According to HSE06, Cd$_{2}$OSe (100) [Pnma] (t$_{film}$ = 9.0 Å) has a calculated band-gap energy of 0.80 eV.